tetragonal Cs4Os2O3Br9 (space group I4/mmm, no. 139) by HSE06 -> calculated least direct gap 1.61 eV